4H-SiC (P6₃mc), (10-10) slab, 8.1 Å thick hydrogen-passivated film / HSE06@PBE / ionization potential (IP): 5.63 eV